1. aluminum nitride, N-on-Al antisite defect (NAl), charge state -1, total spin 1/2, point group approx. Cs: DD-PBE0 on HSE06 geometries total aluminum spin population 0.08 electrons, total nitrogen spin population 0.92 electrons
2. alpha-alumina, defect pair of an O vacancy defect and O-site C (VO–CO), defect charge +1, electron spin 1/2, point symmetry ~C1: DD-PBE0 on HSE06 geometries total aluminum spin population 0.09 electrons, total carbon spin population 0.75 electrons, total oxygen spin population 0.16 electrons